Computed values

HSE12s+SOC gives Ca3 Cu1 Pd1(010) (P21/m) (8.3 Å thick film) (remark: doubtful: it includes the strain energy of another functional's geometry) a surface energy γ of 0.67 J m-2.
r2SCAN gives the (100) surface of Mg8Bi (I4/mmm) (19.4 Å film) a surface energy γ of 0.74 J m-2.
HSE06 predicts that CsCl-type VTc(110) (8.5 Å thick film) (remark: doubtful: it includes the strain energy of another functional's geometry) has a surface energy γ of 3.47 J m-2.
r2SCAN predicts that the (10-11) surface of NiCu (R-3m) (4.3 Å film) has a surface energy γ of 2.02 J m-2.
MS2 predicts that Pb4 S3 Se1(100) (P21/m) (7.9 Å thick film) (remark: doubtful: it includes the strain energy of another functional's geometry) has a surface energy γ of 0.42 J m-2.
EAM (force field) gives Ag4 Pt5(100) (I4/mmm) (8.5 Å thick film) a surface energy γ of 1.80 J m-2.
LDA gives Cu1 Ga3 In1(010) (P21/m) (3.9 Å thick film) (remark: doubtful: it includes the strain energy of another functional's geometry) a surface energy γ of 0.85 J m-2.
r2SCAN predicts that Ga3 In1 P3 Sb1(11-20) (P3m1) (10.1 Å thick film) has a surface energy γ of 0.52 J m-2.
HSE06 gives Cl1 La1 O2 Pb1(001) (P21/m) (15.8 Å thick film) a surface energy γ of 0.34 J m-2.
vdW-DF-cx gives Au2 In1(100) (Cmc21) (8.8 Å thick film) (remark: doubtful: it includes the strain energy of another functional's geometry) a surface energy γ of 1.04 J m-2.
r2SCAN+D3(BJ) predicts that a (110) slab of Sr2Nb2O7 (strontium pyroniobate) (C2/m) (16.9 Å thick film) has a surface energy γ of 0.72 J m-2.
r2SCAN predicts that the (100) surface of Sc5HfN4 (C2/m) (20.2 Å film) has a surface energy γ of 1.21 J m-2.
r2SCAN predicts that As1 Fr1 H1(010) (C2/m) (8.6 Å thick film) has a surface energy γ of 0.38 J m-2.
r2SCAN+SOC gives Ag1 Mg1 Pt1 Zr1(110) (F-43m) (7.0 Å thick film) (remark: doubtful: it includes the strain energy of another functional's geometry) a surface energy γ of 1.33 J m-2.
mBEEF predicts that the (010) surface of InSbTe4 (C2/m) (8.6 Å film) (remark: doubtful: it includes the strain energy of another functional's geometry) has a surface energy γ of 0.21 J m-2.
PET-MAD-S 1.6 (machine-learned potential) predicts that the (100) surface of ZrTaC2 (P4/nmm) (6.4 Å film) has a surface energy γ of 3.39 J m-2.